When Al3 Fe2 Rh1 Ta3 in P-62m, hexagonal is calculated with MACE-MPA-0 (machine-learned potential) (remark: without LO-TO splitting), the highest phonon wavenumber at q = 0 (without LO–TO splitting) is 330 cm-1.
We ran PET-MAD-S 1.6 (machine-learned potential) on B2 HfRu (remark: without LO-TO splitting) and found that its highest phonon wavenumber at q = 0 (without LO–TO splitting) is 156 cm-1.
When ordered AuBTe0.25S0.25Se1.5 in P1, triclinic is calculated with PET-OMAD-S (machine-learned potential) (remark: without LO-TO splitting), the highest phonon wavenumber at q = 0 (without LO–TO splitting) is 650 cm-1.
When gray As in R-3m (+2.4% biaxial strain in the (0001) plane) is calculated with r2SCAN+D3(BJ) (remark: without LO-TO splitting), the highest phonon wavenumber at q = 0 (without LO–TO splitting) is 242 cm-1. When unstrained As (A7, R-3m) is measured, the highest zone-centre phonon is 257 cm⁻¹ (A1g mode, approximate, Raman spectroscopy).
When BaCa2Pb in Cmcm is calculated with PBEsol (remark: without LO-TO splitting), the highest phonon wavenumber at q = 0 (without LO–TO splitting) is 173 cm-1.
We ran PET-OMat-S (machine-learned potential) on Co2 Fe5 Ni1 in I4/mmm, tetragonal (remark: without LO-TO splitting) and found that its highest phonon wavenumber at q = 0 (without LO–TO splitting) is 295 cm-1.
We ran MACE-MPA-0 (machine-learned potential) on Cu2GeTe3 (copper germanium telluride) in Cm, monoclinic (remark: without LO-TO splitting) and found that its highest phonon wavenumber at q = 0 (without LO–TO splitting) is 194 cm-1.
We ran r2SCAN+D3(BJ) on KrF3 in P21/c (at 0.5 GPa) (remark: without LO-TO splitting) and found that its highest phonon wavenumber at q = 0 (without LO–TO splitting) is 584 cm-1.
We ran PBEsol on SrPdSb3 in I4mm (remark: without LO-TO splitting) and found that its highest phonon wavenumber at q = 0 (without LO–TO splitting) is 161 cm-1.
When B1 C1 Co2 In2 Rh4 in I4/mmm, tetragonal is calculated with PET-OMat-S (machine-learned potential) (remark: without LO-TO splitting), the highest phonon wavenumber at q = 0 (without LO–TO splitting) is 681 cm-1.
We ran PET-OMat-S (machine-learned potential) on Cs1 Fe1 H6 Rb1 Zn1 in P3m1, trigonal (remark: without LO-TO splitting) and found that its highest phonon wavenumber at q = 0 (without LO–TO splitting) is 1687 cm-1.
When Ag1 Al1 O4 Si1 in I-4, tetragonal is calculated with LDA (remark: without LO-TO splitting), the highest phonon wavenumber at q = 0 (without LO–TO splitting) is 973 cm-1.